When TaTiPtAl3 (P-3m1) (P-3m1 order with 62% unlike pairs) is calculated with rSCAN (remark: doubtful: it includes the strain energy of another functional's geometry), the energy relative to the P63mc order is -7.575 meV/atom.